Calculated properties

DFT (r2SCAN) run on V2MoAu [P4/mmm], on the lattice of Ti2MoAu finished: average DOS within approximately ±0.2 eV of the Fermi level = 1.179 states/eV per atom, Fermi velocity averaged over the Fermi surface = 2.502 10⁵ m/s, ħω_p (directional average) = 4.127 eV, free-carrier plasma energy in the ab plane = 4.119 eV, Drude plasma energy ħω_p along the c axis = 4.143 eV, product of resistivity and electron mean free path, averaged over directions = 8.947 10⁻¹⁶ Ω m²
TPSS run on Ga4MgAs4Se [R3m], in the unit cell of MgAl4As4Se finished: theoretical Eg (direct) = 0.459 eV
DFT (r2SCAN) run on Pt2NiAl3 [R3m], -0.5% biaxial strain in the (11-20) plane finished: strain component in the direction normal to (11-20) = 0.715 %
DFT (r2SCAN) run on SrRaSTe [R3m], +3% [0001] uniaxial strain finished: static relative permittivity = 12.4